DFT results

Q: What does r2SCAN+SOC give for VTi2SiC4 (P3m1)?
A: The density of states within about 0.2 eV of the Fermi energy is 0.321 states/eV per atom.

Q: What does r²SCAN give for Al$_{3}$GaN$_{2}$As$_{2}$ (Cm) (remark: without LO-TO splitting)?
A: The highest optical phonon frequency at Γ is 551 cm⁻¹.

Q: What does HSE give for Sn$_{2}$InAu (P4/mmm) (remark: doubtful)?
A: The density of states within about 0.2 eV of the Fermi energy is 0.388 states/eV per atom and the average v$_{F}$ is 8.695 10⁵ m/s.

Task: estimate the r²SCAN result for Mo$_{3}$Zr$_{2}$N$_{5}$ (P$\bar{6}$m2).
Answer: atomic volume 10.9 A^3/atom

Q: What does HSE give for NiRuMo$_{2}$ (Cmmm) (remark: doubtful: it includes the strain energy of another functional's geometry)?
A: The formation energy per atom is 0.10 eV per atom.

Task: estimate the r2SCAN+D3(BJ)-ATM result for Ag$_{4}$LiBr$_{5}$ (I4/m).
Answer: m$_{e}$* 0.25 m_0

Q: What does LDA give for Mg3Hf2Zr4In3 (P-1) (remark: doubtful: it includes the strain energy of another functional's geometry)?
A: The formation energy referenced to the P4/mmm phases of MgZr$_{2}$In and MgHf$_{2}$In is -0.158 meV per atom.

Q: What does rev-vdW-DF2 give for Sn$_{2}$Rh (Fm$\bar{3}$m) (+2% biaxial strain in the (001) plane)?
A: The lowest Γ-point phonon frequency excluding acoustic modes (imaginary reported as negative) is 119.9 cm⁻¹.

Q: What does HSE give for GaCuRhIr (F$\bar{4}$3m)?
A: The atomic volume is 13.2 A^3/atom.

Task: estimate the GGA-PBEsol result for KHI$_{2}$ (R$\bar{3}$m).
Answer: calculated band-gap energy 3.87 eV

Task: estimate the r²SCAN result for Hg$_{2}$SiSeS$_{3}$ (P1).
Answer: formation energy per atom -0.44 eV per atom

As measured, InAs (zincblende, F-43m) has a formation enthalpy of -57.7 kJ/mol (300 K).
Q: What does MACE-MPA-0 (machine-learned potential) give for InAs (I4/m)?
A: The formation energy per atom is 0.09 eV per atom.